| Crystal | Symmetry | System | Method | Result |
|---|---|---|---|---|
| NiAs-type AlAs | P63/mmc | +1% biaxial strain in the (0001) plane | DFT (LDA) | density of states within about 0.2 eV of the Fermi level 0.186 states/eV per atom; mean Fermi velocity 7.146 10⁵ m/s; energy relative to the unstrained cell 1.276 meV/atom; mean in-plane stress, positive in tension 1.284 GPa |
| SrPd5Ge2 | Immm | +3.6% biaxial strain in the (001) plane, other dimensions held | DFT-PBEsol | density of states within about 0.2 eV of the Fermi level 0.443 states/eV per atom; energy relative to the unstrained cell 35.53 meV/atom; mean in-plane stress, positive in tension 8.371 GPa |